* (0001)-oriented β-Si₃N₄ with surface concentrations of 6.0 × 10¹⁴ OH/cm² and 6.0 × 10¹⁴ NH/cm², Mo atom (bonded to 6 F, and to O of the surface) of intact adsorbed MoF6, coverage 0.67 per nm²: r2SCAN+rVV10 (remark: the surface is metastable, as it has a lower form; a bond of the surface opens) distance from Mo to its nearest bonded F neighbour 1.83 Å, max. Mo-F bond distance 1.97 Å, Mo–O bond length to the surface 1.90 Å, height above the topmost non-hydrogen atom of the adsorbate-free surface 1.7 Å